DFT results

formula  space group  system  method  remark  result
La$_{3}$Ti$_{2}$N$_{3}$O$_{4}$  No. 119  external pressure of 12 GPa  DFT (PBEsol)  -  change in volume -5.516 %
ordered MoS$_{0.75}$Se$_{0.5}$Te$_{0.75}$  No. 6  +3% biaxial strain parallel to (001), zero out-of-plane strain  PBE+D3(BJ)  -  calculated band gap 0.4 eV
Mn$_{5}$MoO$_{8}$  No. 5  -  PBE+U  -  energy of formation -2.0 eV/atom
InScPCl  No. 99  -  MACE-MPA-0 (machine-learned potential)  doubtful: it includes the strain energy of another functional's geometry  energy of formation -0.8 eV/atom